Computed values

ωB97M-V/C-PCM//B3LYP-D4 predicts that the wet chemical oxidation of the Ge-Sn bond in GeSn (cluster model Ge(OH)3-SnH3) by HO2⁻ in water (3 extra explicit H2O, [etchant] = 1 M, multistep oxidation pathway) (remark: this method missed its lab check) has a Gibbs energy of activation at 25 °C taken as the largest increase from the reactants or any preceding minimum of 52.9 kJ/mol and a log10 k (Eyring, per bond, k in s⁻¹, 25 °C, 1 M etchant) of 3.5.

r²SCAN+rVV10 gives perovskite LaLuO3 ((001) film at +3% biaxial strain, space group P21/m, pseudocubic axes a ≤ b) (remark: this method missed its lab check; r2SCAN+rVV10 missed a lab check of how strain shifts anatase's soft mode) a soft TO mode frequency for E ∥ a of 72 cm-1, a soft-mode wavenumber along b of 73 cm-1, a soft-mode frequency along the c axis of 123 cm-1, a soft-mode share of the a-axis lattice permittivity of 0.19, a b-axis soft-mode contribution normalized to the b-axis ionic dielectric constant of 0.30 and a Δε_soft/ε_ion along c of 0.18.

ωB97M-V/C-PCM//B3LYP-D4 with no outer waters and a literature proton hydration energy predicts that the aqueous equilibrium C6H6O3 ⇌ C6H5O3⁻ + H⁺ (ligand, in any protonation state: maltolate) (remark: the same calculation in ωB97M-V/SMD missed its lab check) has a pKa value at 25 °C of 16.6.

harmonic transition-state theory on optB88-vdW//rev-vdW-DF2 gives *CH2NH2 → *CH2NH + *H on theta-CuAl2(001) (Al-terminated) (remark: the same calculation in rev-vdW-DF2 missed its lab check on barriers) a log10 k_fwd (s⁻¹) at 200 °C of 5.6, a log10 k_fwd (s⁻¹) at 300 °C of 6.9, a log10 k_fwd (s⁻¹) at 400 °C of 7.8 and a base-10 logarithm of the per-site reverse rate constant in s⁻¹ at 300 °C and unit coverages of 0.4.

PBEsol ΔSCF on r²SCAN+rVV10 geometries gives an F atom (in F4Mo; bonded to Mo; one of 3 alike) of reacted MoF6 (split into F4Mo (on Al and O) and 2 × F (on Al)) on pristine (0001) facet of α-phase Al2O3 (areal coverage of 0.73 per square nanometer) (remark: not checked against measurements; other products may be lower; less sure, as electrons probably drifted into a level that the hole pulls down) a F 1s binding energy shift relative to F bonded to Mo in gas-phase MoF6 of -3.04 eV.

rev-vdW-DF2//r²SCAN+rVV10 predicts that the etch step *NH2 + *NH → *N + NH3(g) (NH3 forming from NH2 and a neighbouring NH; once the site has reacted with 3 HF) on bare beta-Si3N4(0001) (surface area of 1.50 nm² per cell) (remark: not checked against measurements; the initial surface may have a lower form; the surface is metastable, as it has a lower form) has a reaction energy including product desorption of 1.92 eV and an E_rxn to the adsorbed product state of -0.24 eV.

HSE06 on r²SCAN+rVV10 geometries predicts that a 5-layer stack of MoS2 in AbA BcB CbC BcB CaC stacking (registry given bottom first, anions in caps) (remark: not checked against measurements) has a calculated bandgap of 1.50 eV.

hybrid DFT (HSE06) gives an In atom (bonded to 5 O at 2.06 to 2.24 Å; 2.6 Å from the defect's centre; 4.1 Å into the amorphous InGaZnO4 from the interface) at an O vacancy (charge +2; 6.5 Å into the amorphous InGaZnO4 from the interface) in a stack of HfO2 on InGaZnO4 (both amorphous) (remark: one small model of the interface) a ground-state In partial charge from intrinsic atomic orbitals of 1.24 e.

HSE06 on r²SCAN geometries predicts that an In atom (bonded to 5 O; 3.55 Å from the defect) at interstitial H (charge -1; as a hydroxyl; nearest metals Zn at 2.5 Å, In at 2.8 Å, In at 2.8 Å, Ga at 3.0 Å and Ga at 3.1 Å) in a-InGaZnO (In:Ga:Zn = 4:1:1) (remark: such values missed their lab check, which had only other elements; a learned potential made the glass; it may ionize in a larger cell; metals trap two of the electrons, and in HSE06 such forms are almost never as stable as charge +1) has a ¹¹⁵In quadrupolar coupling constant C_Q of -247 MHz.

rev-vdW-DF2 predicts that the reaction CO2* → CO* + O* on Ru(10-15) (remark: this method missed its lab check) has a forward barrier Ea,fwd, referenced to the adsorbed reactant of 0.54 eV and a saddle-point energy with respect to the gaseous reactant of -0.65 eV.

harmonic transition-state theory on optB88-vdW//rev-vdW-DF2 predicts that the reaction SiCl3CH3* → SiCl2CH3* + Cl* on Si-terminated C54-TiSi2(111) (remark: the same calculation in rev-vdW-DF2 missed its lab check on barriers) has a log10 k_fwd (s⁻¹) at 200 °C of 4.1, a log10 k_fwd (s⁻¹) at 300 °C of 5.5, a log10 k_fwd (s⁻¹) at 400 °C of 6.5, a base-10 logarithm of the per-site reverse rate constant in s⁻¹ at 300 °C and unit coverages of 2.5 and a log10 of the reaction probability per gas-surface collision at 300 °C of -6.6.

r²SCAN with semicore states predicts that an In atom (bonded to 6 O at 2.09 to 2.35 Å) in amorphous In-Ga mixed oxide with a molar In-to-Ga ratio of 3:1 (defect-free quenched configuration #3) (remark: such values missed their lab check, which had only other elements; a learned potential made the glass) has a ¹¹⁵In quadrupolar coupling constant C_Q of 175 MHz.

DFT (r2SCAN) predicts that one added water molecule (whole or as two hydroxyls) in amorphous In-Zn oxide (In:Zn = 1:5) (charge 0, as two hydroxyls, with O bonded to Zn at 2.05 Å, Zn at 2.06 Å, Zn at 2.21 Å, and O bonded to Zn at 1.95 Å, Zn at 2.01 Å, Zn at 2.05 Å) (remark: a learned potential made the glass) has an ω_max of the defect (harmonic, host fixed) of 3678 cm-1 and a mean q_Bader of that O of -1.28 e.

rev-vdW-DF2//r²SCAN+rVV10 predicts that the reaction [C2H5O]* + Ru(tmm)(CO)3 → [C2H5O]Ru(tmm)(CO)2* + CO (Ru(tmm)(CO)3 = tricarbonyl(trimethylenemethane)ruthenium) at a full inhibitor layer of ethanol (bound by EtOH → C2H5O* + ½ H2; 5.9 per nm²), less one molecule per cell, on bare Mo(110) slab (A = 1.54 nm² per cell) (remark: not checked against measurements; a lower path may exist; from a constrained structure, not a true saddle; the reference layer relaxed to a lower form; the top may be a constrained point on the way into the layer) has an apparent barrier (transition state vs. separated reactants) of 0.82 eV.

B2GP-PLYP-D3(BJ)//ωB97X-D3(BJ) gives the gas-phase DEA reaction BBrI + e⁻ → BBr⁻ + I (remark: not checked against measurements) a reaction threshold energy from thermochemistry at 0 K of 1.87 eV.

CCSD(T)//ωB97X-D3(BJ) gives electron-impact ion-pair formation from gas-phase AlClBr giving AlCl⁺ and Br⁻ (remark: not checked against measurements) a reaction threshold energy from thermochemistry at 0 K of 8.26 eV.

scalar-relativistic LDA predicts that an isolated pair of neutral Co and Ge atoms (lowest electronic state found, head-on collision, by centre-of-mass energy) (remark: not checked against measurements) has an apsis of the collision at 1000 eV of 0.546 Å and an apsis of the collision at 3000 eV of 0.3859 Å.

LAK on r²SCAN geometries predicts that an O atom (bonded to 4 In at 2.12 to 2.26 Å) in non-crystalline In2O3 (defect-free quenched configuration #4) (remark: such values missed their lab check; a learned potential made the glass) has an oxygen-17 quadrupolar coupling C_Q of 1.48 MHz.

HSE06+rVV10 on r²SCAN+rVV10 geometries gives one Co atom on free-standing graphene with a single C vacancy, at 4% biaxial tension (remark: the same calculation in r2SCAN+rVV10 missed its lab check) a binding energy at the most stable site, relative to the free atom (positive = bound) of 6.88 eV, a transition-state energy for penetration relative to the free atom of -5.13 eV, an energy at the most stable site relative to an adatom on the pristine sheet of -6.42 eV and an ETS for penetration vs. adatom on the pristine sheet of -4.67 eV.

ωB97M-V/SMD//B3LYP-D4 predicts that the aqueous cleavage of the Sn-O bond of Sn(OH)3-OSn(OH)3 (a cluster model of SnO2) by OH⁻ (1 further explicit water, etchant at 1 mol/L, hydrolysis) (remark: this method missed its lab check; the metal has fewer neighbors than in many solids, so may react far more easily than its film; the metal may hold too few waters; with so few waters the separated reactants lie too high, so the etchant seems too reactive; ωB97M-V's barriers on metals are below measured ones; forms with a further bridge, which can be much lower, were left out) has an electronic part (gas phase) of the Gibbs activation barrier at 25 °C of 31.0 kJ/mol, a continuum solvation component of the Gibbs free energy barrier at 25 °C of 15.1 kJ/mol, a zero-point correction to the Gibbs free energy barrier at 25 °C of -0.8 kJ/mol, a thermal enthalpy part of the Gibbs energy barrier at 25 °C of -2.6 kJ/mol and an entropic barrier −TΔS‡ at 25 °C of 4.3 kJ/mol.

HISS gives interstitial H near the interface of amorphous Al2O3 on amorphous InGaZn4O7 (4.5 Å into the amorphous Al2O3 from interface 1, bonded to 1 O at charge +1, bonded to 2 Al at charge -1) (remark: one site in one model; shallow levels aren't counted) a stable defect charge from VBM to CBM of amorphous InGaZn4O7 of 1 e.

r²SCAN on HSE06 geometries gives Cr_Si in 4H-SiC (4H polytype, charge -2, spin 2, on the quasi-cubic site of Si, about C3v symmetry, nucleus: Cr with 4 C at 2.05 to 2.07 Å, part of the defect and with the most spin) (remark: transition-metal guests' couplings missed their lab check; the orbital term is left out, and may be large; in a test radical the isotropic part was over 25% off the all-electron value) an isotropic ⁵³Cr hyperfine coupling constant of 8.37 MHz and a ⁵³Cr dipolar hyperfine coupling A_dip (A∥ = A_iso + 2A_dip) of 4.56 MHz.

r²SCAN+rVV10 gives the etch reaction Rh(s) + Hacac(g) → Rh(acac)(g) + 0.5 H2(g) of bulk Rh (Fm-3m) (remark: another spin state is close in energy) an overall reaction energy per atom removed of 4.23 eV.

HISS predicts that O vacancy decorated with 2 F atoms near the amorphous HfO2/amorphous InGa3Zn2O8 interface (a-HfO2 side of interface 1, d = 1.0 Å) (remark: one site in one model; includes a wider rearrangement of the stack; a lower structure may be missing; not checked against measurements) has a passivation reaction energy at the midgap Fermi level of amorphous InGa3Zn2O8, chemical potential set by F2 molecules (negative if exothermic) of -5.40 eV and an energy of the passivation reaction with 2 HF that releases H2 (negative = exothermic), EF at midgap of amorphous InGa3Zn2O8 of 0.68 eV.

DFT (r2SCAN) predicts that a Zn atom (neighbours O at 1.94, 2.05, 2.07, 2.09 and 2.13 Å; nearest metal Ga at 2.83 Å) in a-InGaZnO (In:Ga:Zn = 1:2:1) (defect-free quenched configuration #2) (remark: not checked against measurements; a learned potential made the glass) has an initial-state Zn 1s core-level shift (CLS) from the mean Zn binding energy in the defect-free film of -0.18 eV.

DFT (r2SCAN) gives H interstitial in amorphous Ga-Zn-O (Ga:Zn = 5:1) (q = -1, H–Ga = 1.56 Å, nearest O at 2.35 Å from H) (remark: a learned potential made the glass; this method's wavenumbers just missed their lab check) a wavenumber of the stiffest harmonic H mode of 1927 cm-1 and a QTAIM charge of H of -0.40 e.

DFT (r2SCAN) predicts that an O atom (bonded to 3 In and 1 Zn; 3.97 Å from the defect) at an O vacancy holding one H (charge -1; as H on metal; the missing O was bonded to 3 In and 1 Ga; nearest metals Ga at 2.0 Å, In at 2.3 Å, In at 2.3 Å, In at 2.8 Å and Zn at 3.5 Å) in a-InGaZnO (In:Ga:Zn = 3:2:1) (remark: not checked against measurements; a learned potential made the glass; it may ionize in a larger cell; metals trap two of the electrons, and in HSE06 such forms are almost never as stable as charge +1; includes a lasting rearrangement of the glass; without the cell's charged background, about 0.2 eV higher per unit of positive charge; with the core hole its sign may differ) has an initial-state O 1s core-level shift (CLS) from the mean O binding energy in the defect-free film of 0.17 eV and an O 1s binding energy shift in the initial-state approximation, relative to the same atom without the defect of -0.29 eV.

CCSD(T)//ωB97X-D3(BJ) gives the breakup of a free Se(SH) molecule into atomic selenium and SH⁻ on electron capture (remark: not checked against measurements) a reaction threshold energy from thermochemistry at 0 K of 0.35 eV.

HSE06 (partly with r²SCAN force constants) + T-matrix and Boltzmann transport predicts that Sn on Zn's site in wurtzite ZnO (P63mc) (charge +2, no free-carrier scattering, 1e20 defects/cm³) (remark: the same calculation in r2SCAN missed its lab check on dopants that give free carriers; the change in the bonds probably reaches beyond the atoms calculated) has a mode-averaged phonon scattering rate at 1.5 THz due solely to defect-induced mass disorder of 0.79 ns⁻¹, a mode-averaged phonon scattering rate at 2 THz due solely to defect-induced mass disorder of 3.9 ns⁻¹, a mode-averaged phonon scattering rate at 3 THz due solely to defect-induced mass disorder of 29 ns⁻¹ and a mode-averaged phonon scattering rate at 4 THz due solely to defect-induced mass disorder of 19 ns⁻¹.

hybrid DFT (HSE06) gives O_P in In4AsP3 (P-43m) (ordered alloy, elemental reference states for all atomic chemical potentials) (remark: not checked against measurements) a defect formation energy with EF halfway between the VBM and CBM of -0.65 eV, a thermodynamically stable charge state at EF = E_VBM + Eg/2 of 1 e, an energy of formation for net charge +1 with the electron chemical potential at the VBM of -1.22 eV, an energy of formation for net charge 0 with the electron chemical potential at the VBM of -0.21 eV and an energy of formation for net charge -1 with the electron chemical potential at the VBM of 0.84 eV.

DFT (r2SCAN) predicts that V_Si in zinc-blende SiGe (ordered alloy, total magnetic moment 2 μB for q = 0 and 3 μB for q = -1, metastable configuration for q = 0) (remark: the spin is unsure; such barriers missed their lab check, and real ones can be far lower) has a ΔEb for e⁻ capture (Marcus), initial charge state 0 of 1.63 eV and a Marcus-theory energy barrier to hole capture, initial charge -1 of 0.22 eV.

DFT (r2SCAN) predicts that wurtzite Al0.75Sc0.25N with Gd on 2.08% of the cation sites (stress-free, one quasi-random Al35Sc12GdN48 cell) has a piezoelectrically stiffened longitudinal sound velocity along the c axis of 9.11 km/s.